First-principles data

Q: What does r²SCAN on HSE06 geometries give for C on Si's site next to interstitial C in diamond cubic Si in Fd-3m (charge -1, spin 1/2, about C2v symmetry, nucleus: Si with 4 Si at 2.35 to 2.36 Å, 9.24 Å from the atom with the most spin, mean of 4 alike) (remark: rough, as it's sensitive to the k-mesh; the isotropic part lacks core polarization)?
A: The ²⁹Si Fermi contact term is -4.94 MHz and the axial component b of the ²⁹Si hyperfine tensor (A∥ = a + 2b) is -0.16 MHz.